At the PET-OMat-S (machine-learned potential) level, tetragonal CaPt3P (space group I4mm) shows a bulk modulus K of 138 GPa.